{"formula": "Ba4Hf3O10", "sg": "I4/mmm", "case": "K_Ba, site 4e at 0 0 0.3, in the growth that favours it most", "xc": "r²SCAN with HSE06 band edges", "defect formation enthalpy with the Fermi energy at midgap [eV]": -0.66}
{"formula": "C15H9N", "sg": "Fdd2", "xc": "r²SCAN+rVV10 shifted to the HSE06 gap", "η_max of an ideal 0.5 μm thick solar cell (direct transitions only) [%]": 1.2}
{"formula": "ordered Sr0.5Ca0.5O", "sg": "I4_1/amd", "case": "Co_Ca", "xc": "r²SCAN with HSE06 band edges", "(-/2-) thermodynamic transition level below the conduction band edge [eV]": 0.09}
{"formula": "C11H5AuCl2F5N", "sg": "P-1", "case": "197Au Mössbauer spectrum", "xc": "r²SCAN+rVV10", "quadrupole splitting ΔE_Q of Au [mm/s]": -2.15, "electric field gradient (EFG) V_zz at gold nuclei [×10²¹ V/m²]": -18.1, "η_Q(Au)": 0.88}
{"formula": "ordered Hf0.875Zr0.125O2", "sg": "P1", "case": "Nb_Hf, site 1a at 0.02 0.02 0.5, in the growth that favours it most", "xc": "r²SCAN with HSE06 band edges", "formation energy at the VBM for charge state +1 [eV]": -3.43, "formation energy at the VBM for charge state 0 [eV]": 0.54, "formation energy at the VBM for charge state -1 [eV]": 4.93}
{"formula": "RbSn2(PO4)3", "sg": "R-3", "case": "interstitial Sn, in the growth that favours it most", "xc": "r²SCAN with HSE06 band edges", "remark": "further charges may be stable", "formation energy at the VBM for charge state +1 [eV]": 0.24}
{"formula": "IrSb", "sg": "P6_3/mmc", "case": "neutral V_Sb, Sb-rich", "xc": "r²SCAN", "remark": "ends as Ir on Sb's site, 4.8 Å from a vacancy of Ir", "change in total magnetic moment [μ_B]": 0.0}
{"formula": "NbVNiIr", "sg": "Pmmm", "xc": "r²SCAN", "electric field gradient (EFG) V_zz at iridium nuclei [×10²¹ V/m²]": -3.95, "η_Q(Ir)": 0.35, "Ir quadrupolar coupling constant C_Q (absolute value) [MHz]": 78.0, "highest NQR transition frequency for Ir [MHz]": 39.8}
{"formula": "GaP0.3125Sb0.6875/In0.4375Al0.5625As on InP(001)", "xc": "HSE06 + spin-orbit coupling", "conduction-band edge of In0.4375Al0.5625As above that of GaP0.3125Sb0.6875 [eV]": -0.174, "computed E_g(GaP0.3125Sb0.6875) [eV]": 0.926}
{"formula": "Zn2VN3", "sg": "Cmc2_1", "case": "Mo_V", "xc": "DD-RSH-CAM", "remark": "further charges may be stable", "(+/0) thermodynamic transition level below the conduction band edge [eV]": 0.41}
{"formula": "SrSeO4", "sg": "Cmcm", "case": "at 300 K", "xc": "r²SCAN", "intragranular κ_lat along the a axis (grain size 100 nm) [W m-1 K-1]": 3.3, "b-axis lattice thermal conductivity of a single 100 nm grain [W m-1 K-1]": 3.9, "grain-interior phonon thermal conductivity parallel to c at 100 nm grain size [W m-1 K-1]": 3.0}
{"formula": "Mg2Ag5Au", "sg": "Pbam", "xc": "r²SCAN", "electric field gradient (EFG) V_zz at gold nuclei [×10²¹ V/m²]": -8.15, "η_Q(Au)": 0.62}